Computed values

| compound | symmetry | functional | result |
|---|---|---|---|
| La₂ScTiO₆ | P2₁/c, no. 14 | r2SCAN+U | rms displacement along one axis at 0 K (La) 0.034 Å; rms displacement along one axis at 0 K (Sc) 0.039 Å; rms displacement along one axis at 0 K (Ti) 0.038 Å; rms displacement along one axis at 0 K (O) 0.059 Å |
| Co₅FeS₈ | F-43m, no. 216 | r²SCAN | rms displacement along one axis at 0 K (Co) 0.038 Å; rms displacement along one axis at 0 K (Fe) 0.043 Å; rms displacement along one axis at 0 K (S) 0.045 Å |
| LiAlTe2 | I-42d | r2SCAN+rVV10 | rms displacement along one axis at 0 K (Li) 0.096 Å; rms displacement along one axis at 0 K (Al) 0.055 Å; rms displacement along one axis at 0 K (Te) 0.044 Å |
| Nd3AgSiSe7 | P63 | r2SCAN+rVV10 | rms displacement along one axis at 0 K (Ag) 0.045 Å; rms displacement along one axis at 0 K (Nd) 0.037 Å; rms displacement along one axis at 0 K (Si) 0.047 Å; rms displacement along one axis at 0 K (Se) 0.042 Å |
| RbLaSe₂ | R-3m, no. 166 | r2SCAN+rVV10 | rms displacement along one axis at 0 K (Rb) 0.052 Å; rms displacement along one axis at 0 K (La) 0.037 Å; rms displacement along one axis at 0 K (Se) 0.045 Å |
| Ba3CrO6 | Cmc21 | r²SCAN | rms displacement along one axis at 0 K (Ba) 0.041 Å; rms displacement along one axis at 0 K (Cr) 0.046 Å; rms displacement along one axis at 0 K (O) 0.072 Å |
| stannite Cu2ZnGeSe4 | I-42m | r²SCAN | rms displacement along one axis at 0 K (Cu) 0.053 Å; rms displacement along one axis at 0 K (Zn) 0.049 Å; rms displacement along one axis at 0 K (Ge) 0.041 Å; rms displacement along one axis at 0 K (Se) 0.042 Å |
| AgIn₂AsS₂ | I-4m2, no. 119 | r2SCAN+rVV10 | rms displacement along one axis at 0 K (Ag) 0.058 Å; rms displacement along one axis at 0 K (In) 0.043 Å; rms displacement along one axis at 0 K (As) 0.043 Å; rms displacement along one axis at 0 K (S) 0.055 Å |